Formula; Space group; Theory; Density of electronic states g(E) within roughly 0.2 eV on either side of the Fermi level [states/eV per atom]; Fermi velocity averaged over the Fermi surface [10⁵ m/s]
GaVGe2; R3m, rhombohedral; PBEsol; 0.716; 4.209